Within PET-OMAD-S (machine-learned potential), tetragonal YScGaN3 in I4mm, #107 is found to have a ΔHf of -1.25 eV/atom. trigonal YScV2O6 in P-3m1, #164 was studied in GGA-PBEsol (remark: doubtful: it includes the strain energy of another functional's geometry), where its ΔHf equals -2.91 eV/atom. trigonal HfMoN2 in P-3m1, #164 (P-3m1 order with 8% unlike pairs) was studied in DFT-LDA (remark: doubtful: it includes the strain energy of another functional's geometry), where its ΔHf equals -1.25 eV/atom. Within GGA-PBEsol, orthorhombic CuAlSn2O6 in Pmm2, #25 is found to have a ΔHf of -1.49 eV/atom.